Computed values

HSE06 run on ordered GeSe0.5Te0.5, isolated sheet (remark: doubtful: it relaxed to a cell whose proportions differ from the given one's by over 8%) finished: conduction band minimum below the vacuum level = 3.2 eV
HSE06 run on Al2NP in R3m, (11-20) surface, 5.2 Å film finished: conduction band minimum below the vacuum level = 4.0 eV
r²SCAN run on InSb3S6 in Cmc2_1, isolated sheet, 2L finished: conduction band minimum below the vacuum level = 4.3 eV
HSE12s run on KScSe2(11-20) surface in R3m, 13.8 Å thick finished: conduction band minimum below the vacuum level = 2.4 eV
PBEsol run on AgBr3(11-20) surface in R-3m, 4.2 Å thick finished: conduction band minimum below the vacuum level = 5.2 eV
r²SCAN+D3(BJ) run on ScBiTe3 in R3m, isolated sheet, 2L (remark: doubtful) finished: conduction band minimum below the vacuum level = 5.8 eV
HSE06 run on K2AgAuS2 in C2/m, (010) surface, 12.6 Å film finished: conduction band minimum below the vacuum level = 2.2 eV
r²SCAN+D3(BJ) run on Hf2Sn3S9Se in Cm, isolated sheet, 1-layer finished: conduction band minimum below the vacuum level = 5.3 eV
PBEsol+D3 run on In4GaAs5 in I-4, (100) surface, 19.0 Å film finished: conduction band minimum below the vacuum level = 3.9 eV
PBEsol run on RhAsTe(001) surface in P2_13, 6.2 Å thick finished: conduction band minimum below the vacuum level = 4.5 eV
r²SCAN run on RbCuO2(100) surface in C2/c, 12.7 Å thick finished: conduction band minimum below the vacuum level = 3.7 eV
WC run on Mg2Cd3S3Te2(11-20) surface in R3m, 4.3 Å thick finished: conduction band minimum below the vacuum level = 3.1 eV